amorphous SiO2 with 4.1 OH/nm², reaction O-[C6H15Si]* + MoO2Cl2 → O-MoOCl2(O[C6H15Si])* at a full inhibitor layer of butyl(dimethylamino)dimethylsilane (bound by SiMe2(nBu)(NMe2) + H* → SiC6H15* + C2H7N; 2.1 per nm²), 1.45 nm² surface unit cell, gas-phase pressure of 10 Pa; transition-state theory on optB88-vdW//r²SCAN+rVV10 (remark: not checked against measurements; one patch of a glass that a learned potential made; the slab has a lower form; with estimated vibrations); log10 of the rate constant of the reaction from the adsorbed state in s⁻¹ (400 °C): -1.8